Formula  Symmetry  System  Theory  Remark  Result
Hg$_3$Te$_2$F$_2$  I2$_1$3  -  r²SCAN+rVV10  -  cell volume per atom 25.3 Å³ per atom
NeSF$_6$  Cmcm  -  r²SCAN+rVV10  -  cell volume per atom 13.1 Å³ per atom
Sc$_8$C$_3$O$_5$  P4$_1$32  -  DFT-r2SCAN  -  compression modulus 179 GPa
Ca$_3$Au$_4$(BF$_4$)$_2$F$_{24}$  P3  -  r²SCAN+rVV10  -  elastic shear modulus 5 GPa; Young modulus 13 GPa
Rb$_2$CdZnH$_2$Te$_2$  Pmc2$_1$  -  r²SCAN+rVV10  -  total magnetic moment per atom 0.00 Bohr magnetons per atom
Gd2C  P-3m1  -  DFT-r2SCAN  -  heat of formation -0.33 eV atom⁻¹
Ba$_2$CeThO$_6$  P2$_1$/c  (11$\bar{2}$) surface plane  DFT-r2SCAN  perhaps lowered by a distortion  γ$_{surf}$ 0.91 J/m²
CsRhCuAs$_2$  I$\bar{4}$m2  -  DFT-r2SCAN  -  density 6.12 g/cm^3; energy above the lowest-energy combination of other phases 102 meV per atom; cohesive energy E$_c$ 3.57 eV atom⁻¹; DOS at the Fermi level 0.55 per eV per atom